First-principles data

When the reaction O-H* + SiMe3(OMe) + NH3 → O-SiMe3* + MeOH + NH3 (first ligand exchange) on hydroxylated α-cristobalite SiO2(101) with 4.9 single silanols per nm² (surface cell area 1.63 nm²) is calculated with r2SCAN+rVV10 (remark: the saddle covers only a later part of the step), the R(H-N) in the transition-state geometry, new bond is 1.02 Å, the R(H-O) in the transition-state geometry, new bond is 1.13 Å, the R(Si-O) in the transition-state geometry, new bond is 1.82 Å, the d(N–H) at the TS (bond cleaved) is 1.38 Å, the d(O–H) at the TS (bond cleaved) is 3.05 Å and the d(Si–O) at the TS (bond cleaved) is 1.87 Å.
We ran r2SCAN+rVV10 on the reaction HfCp2Me2 → C12H15Hf* + H* (by C-H scission, with the H going to the surface's N; HfCp2Me2 = bis(cyclopentadienyl)dimethylhafnium) on clean TiN (100) facet (1.16 nm² surface unit cell) and found that its H–N separation at the saddle point for the bond that forms is 1.30 Å, its dTS(C–H) of the bond cleaved in the reaction is 1.39 Å and its TS imaginary frequency (lower bound) is 1186 cm^-1.